Computed values

HSE predicts that the Al_Y–Al_Y center in bixbyite Y2O3 has a net spin magnetic moment ms at defect charge +1 of 1 Bohr magnetons, a net spin magnetic moment ms at defect charge 0 of 0 Bohr magnetons and a net spin magnetic moment ms at defect charge -1 of 1 Bohr magnetons.